Q: What does r2SCAN give for monoclinic Na6H2Cl3F (space group Cm)?
A: The energy of mixing from Na3HF2 and Na3HCl2 in the P-3m1 structure is 32.39 meV/atom.